## cubic manganese nickel telluride MnNi3Te4 (space group No. 215)
GGA-PBEsol results
remark: not the ground state
density: 7.264 g/cm³
mean distance to the nearest neighbour: 2.475 Å
lattice constant a: 5.534 Å
mean distance from Te to its 4 nearest neighbours: 2.489 Å

## Zr3TiSi4O16 (space group C2)
rigid-ion Morse (force field) results
elastic Debye temperature: 721.3 K

## RuPt (space group P4/mmm), neutral O interstitial, 32-atom cell, Pt-rich
GGA-PBEsol results
formation energy: 1.99 eV

## La3Au2As4 (space group C2/m), (110) surface, 7.9 Å film
HSE results
calculated band gap: 0.00 eV

## Hf3Zr2Se10 (space group C2/m)
r2SCAN+D3(BJ)-ATM results
remark: doubtful: it includes the strain energy of another functional's geometry
formation energy: -1.56 eV/atom

## tetragonal Ti-Rh-Co compound Ti4RhCo (space group No. 123)
GGA-PBEsol results
transverse speed of sound in a polycrystal: 3.411 km/s
elastic Debye temperature: 467.0 K

## Y2InP (space group R-3m), neutral P vacancy, 28-atom cell
r²SCAN results
mean outward shift of the defect site's first shell of neighbours: 0.019 Å
largest shift of a host atom: 0.039 Å

## (0001)-oriented rhombohedral Co surface (space group No. 166), 22.6 Å film
r²SCAN results
magnetic moment: 1.85 μB/atom

## tetragonal LaCu2BiO2Se2 (space group No. 99), point defect Sb_Se (site 2 of 2), 1 in 8
GGA-PBEsol results
remark: doubtful
net spin moment of the cell: 0.284 μB
largest spin moment on one atom: 0.033 μB

## Sr-Ag-Sn compound Sr2Ag6Sn, (10-10)-cut slab, about 10 Å thick (on the ordered crystal's own axes), with Li for the outermost Ag
GGA-PBEsol results
work function: 2.51 eV

## CaCrO3 (space group Pnma), (001) surface, 10.5 Å film
GGA-PBEsol results
remark: not the ground state
magnetic moment: 0.40 μB/atom

## Fe3Ge (space group Fm-3m), (110) surface, 8.0 Å film
r2SCAN+rVV10 results
remark: doubtful: it includes the strain energy of another functional's geometry
surface energy: 1.99 J/m2

## (1 1 0)-oriented orthorhombic Fe-Ir-Co compound FeIrCo4 surface (space group No. 47), 4.1 Å film
PBEsol+DMFT results
remark: not the ground state
largest lasting moment of a d shell in the paramagnet: 2.284 μB
largest instantaneous moment of a d shell: 2.647 μB

## (0 1 0)-oriented monoclinic copper phosphide CuP4 surface (space group No. 14), 4.8 Å film
HISS results
work function: 5.22 eV

## BiAs3Se6 (space group P21/m)
HSE results
remark: doubtful: it includes the strain energy of another functional's geometry
formation energy: -0.14 eV/atom

## (0 0 1)-oriented tetragonal Ti-Pd-Zn compound Ti4Pd4Zn surface (space group No. 139), 5.7 Å film
r2SCAN+SOC results
remark: doubtful: it includes the strain energy of another functional's geometry
surface energy: 1.92 J/m2

## trigonal Mg3Cd3Se2Te4 (space group No. 156)
MN12-SX results
calculated widest gap near the Fermi level: 1.776 eV
calculated gap between filled and empty levels: 1.776 eV

## tetragonal Ir-Cu compound IrCu8 (space group No. 139)
GGA-PBEsol results
density of states within about 0.2 eV of the Fermi level: 0.467 states/eV per atom

## trigonal Sc-Rh-Ga compound Sc2Rh3Ga (space group No. 164)
PET-OMat-S (machine-learned potential) results
volume: 15.8 Å³/atom

## orthorhombic Ti-Re-Pd-Cu compound Ti3RePd10Cu2 (space group No. 47)
SevenNet-l3i5 (machine-learned potential) results
formation energy: -0.33 eV/atom

## orthorhombic ZnTeMoO6 (space group No. 18), ultrathin sheet, 1 layer
rVV10 results
formation energy: -1.64 eV/atom

## orthorhombic ordered Be2Hf0.75Zr0.25 (space group No. 69)
GGA-PBEsol results
bulk modulus: 129 GPa

## monoclinic ordered Ta0.5Nb0.5I3Br (space group No. 5)
r2SCAN+D3(BJ) results
remark: doubtful
hole mass (harmonic mean over directions): 0.751 m_e

## rhombohedral Pt-Au-Ag compound PtAu8Ag6 (space group No. 148)
r²SCAN results
lattice constant a: 7.238 Å
lattice constant c: 17.52 Å

## orthorhombic lanthanum zinc germanide La2Zn3Ge (space group No. 25), point defect Hg_Zn (next to 2 Ge and 1 Zn), 1 in 12
GGA-PBEsol results
substitution energy: -0.08 eV

## rhombohedral Hf2Ti2C3N (space group No. 166)
MACE-MPA-0 (machine-learned potential) results
bulk modulus: 265 GPa

## TaMo3S7Se (space group P3m1), neutral Se-on-S antisite (site 3 of 7), 48-atom cell
optB88-vdW results
density of states within about 0.4 eV of the Fermi level: 0.194 states/eV per atom

## Mg2VO4 (space group Fd-3m), Cr substituting for Mg, 1 in 16
GGA-PBEsol results
density of states within about 0.4 eV of the Fermi level: 0.357 states/eV per atom
spin polarisation near the Fermi level: 99.16 %
net spin moment of the cell: 12 μB
largest spin moment on one atom: 2.669 μB

## ordered PtS0.5Se1.5, ultrathin sheet
HSE results
lattice constant a: 3.647 Å
lattice constant b: 12.63 Å
height between the outermost atoms: 2.771 Å

## tetragonal Hf-Ir-Rh-Sn compound HfIrRhSn (space group No. 119), point defect V_Hf^{×}, 32-atom cell, from the pure elements
HSE results
remark: doubtful: it includes the strain energy of another functional's geometry
formation energy: 3.25 eV

## cubic La-Sn compound La4Sn3 (space group No. 220), point defect V_La^{×}, 28-atom cell, Sn-rich
r²SCAN results
formation energy: 1.76 eV

## tetragonal strontium magnesium hydride SrMg2H6 (space group No. 123), point defect V_H^{×} (site 1 of 3), 72-atom cell
LDA results
net spin moment of the cell: 0.926 μB
largest spin moment on one atom: 0.030 μB